Computed values

Q: What does transition-state theory on HSE06-D3(BJ)//r2SCAN+rVV10 give for (diethylamino)trimethylsilane adsorbed on amorphous Si₃N₄, surface groups: 4.3 NH₂/nm² + 4.3 NH/nm² (supercell area 1.16 nm², p_gas = 10 Pa) (remark: not checked against measurements; one patch of a glass that a learned potential made; the slab has a lower form)?
A: The log10 of the equilibrium site occupancy (fraction of sites) by the intact molecule at 250 °C, neglecting reactions is -6.5.